Calculated properties

Compound; System; Functional; Remark; Result
stack of two identically oriented 1H-MoS2 monolayers with no lateral offset; with +1% biaxial strain applied, stacking notation starts at the bottom, capitals mark anions; optB86b-vdW; "not checked against measurements; sensitive to the choice of valence shells"; "relative energy with respect to AbA BcB stacking 71.68 meV per unit cell; interlayer spacing d (between the facing atomic planes) 3.639 Å"
bilayer of WSSe (S-W-Se from the bottom) on WSe2 in AbA AbA stacking; stacking order: bottom → top, anions: uppercase, in-plane lattices: strained to match; rev-vdW-DF2; "not checked against measurements; sensitive to the choice of valence shells"; "relative energy with respect to AbA BcB stacking 77.75 meV per unit cell; interlayer spacing d (between the facing atomic planes) 3.708 Å"
a bilayer of H-WSTe (Te-W-S from the bottom) on MoSe2 with its upper layer shifted 7/12 of the cell's long diagonal from AbA AbA stacking; sites lettered from the bottom, anions in capitals, strained to a common lattice, AbA BcB is at 1/3; r²SCAN+rVV10; not checked against measurements; "relative energy with respect to AbA BcB stacking 1.27 meV per unit cell; interlayer spacing d (between the facing atomic planes) 3.514 Å; electrostatic potential step Δφ across the slab (vacuum above minus below) -1304.3 mV"
a parallel bilayer of WSe2 midway between AbA BcB and AbA CaC stacking; at +1% biaxial strain, sites lettered from the bottom, anions in capitals; rev-vdW-DF2; "not checked against measurements; sensitive to the choice of valence shells"; "relative energy with respect to AbA BcB stacking 17.15 meV per unit cell; interlayer spacing d (between the facing atomic planes) 3.287 Å"
bilayer of H-WSTe (S-W-Te from the bottom) on WSe2 in AbA AbA stacking; stacking order: bottom → top, anions: uppercase, in-plane lattices: strained to match; r²SCAN+rVV10; not checked against measurements; "relative energy with respect to AbA BcB stacking 78.71 meV per unit cell; interlayer spacing d (between the facing atomic planes) 3.780 Å; electrostatic potential step Δφ across the slab (vacuum above minus below) 1418.7 mV"
bilayer of WSSe (Se-W-S from the bottom) on WSSe (S-W-Se from the bottom) in AbA AbA stacking; stacking written from the bottom layer up, anion sites capitalized; r²SCAN+rVV10; not checked against measurements; "relative energy with respect to AbA BcB stacking 62.36 meV per unit cell; interlayer spacing d (between the facing atomic planes) 3.882 Å"
bilayer of H-MoSTe (S-Mo-Te from the bottom) on MoSe2 with its upper layer shifted 1/6 of the cell's long diagonal from AbA AbA stacking; sites lettered from the bottom, anions in capitals, strained to a common lattice, AbA BcB is at 1/3; r²SCAN+rVV10; not checked against measurements; "relative energy with respect to AbA BcB stacking 53.38 meV per unit cell; interlayer spacing d (between the facing atomic planes) 3.491 Å; electrostatic potential step Δφ across the slab (vacuum above minus below) 1435.7 mV"
parallel bilayer of H-MoTe2 in AbA AbA stacking; with +1% biaxial strain applied, stacking notation starts at the bottom, capitals mark anions; LDA; not checked against measurements; "relative energy with respect to AbA BcB stacking 94.81 meV per unit cell; interlayer spacing d (between the facing atomic planes) 4.192 Å"
a parallel bilayer of MoSe2 midway between AbA BcB and AbA CaC stacking; sites lettered from the bottom, anions in capitals; r²SCAN+rVV10; not checked against measurements; "relative energy with respect to AbA BcB stacking 15.13 meV per unit cell; interlayer spacing d (between the facing atomic planes) 3.370 Å"
bilayer of WSSe (S-W-Se from the bottom) on MoSSe (S-Mo-Se from the bottom) with its upper layer shifted 7/12 of the cell's long diagonal from AbA AbA stacking; sites lettered from the bottom, anions in capitals, strained to a common lattice, AbA BcB is at 1/3; r²SCAN+rVV10; not checked against measurements; "relative energy with respect to AbA BcB stacking 11.73 meV per unit cell; interlayer spacing d (between the facing atomic planes) 3.273 Å; electrostatic potential step Δφ across the slab (vacuum above minus below) 1446.4 mV"
parallel bilayer of MoSe2 on WSe2 with its upper layer shifted 5/6 of the cell's long diagonal from AbA AbA stacking; sites lettered from the bottom, anions in capitals, strained to a common lattice, AbA BcB is at 1/3; r²SCAN+rVV10; not checked against measurements; "relative energy with respect to AbA BcB stacking 44.77 meV per unit cell; interlayer spacing d (between the facing atomic planes) 3.617 Å; electrostatic potential step Δφ across the slab (vacuum above minus below) -15.5 mV"
R-type WS2/MoS2 heterobilayer (WS2 on top) with AbA CaC stacking; stacking order: bottom → top, anions: uppercase, in-plane lattices: strained to match; LDA; not checked against measurements; "relative energy with respect to AbA BcB stacking -1.54 meV per unit cell; interlayer spacing d (between the facing atomic planes) 2.908 Å; electrostatic potential step Δφ across the slab (vacuum above minus below) 124.7 mV; interlayer C-mode frequency (rigid-layer approximation) 23.1 cm⁻¹; layer-breathing mode (LBM) frequency for rigid layers 34.0 cm⁻¹"